DFT results

crystal	space group	functional	remark	result
tetragonal silver bismuth tungstate	I-4	r2SCAN	signs depend on the cell's orientation	piezoelectric strain coefficient (d14) -16.1 pC/N; piezoelectric strain coefficient (d15) -11.6 pC/N; piezoelectric strain coefficient (d31) 13.2 pC/N; piezoelectric strain coefficient (d36) -0.8 pC/N
monoclinic MgIn₂Te₂Se₂	C2	r2SCAN and r2SCAN+rVV10	-	electronic permittivity 6.80; ionic permittivity 2.98; refractive index 2.61; birefringence 0.113; reflectance below the gap 0.199; electronic polarisability 35.0 Å³ per formula unit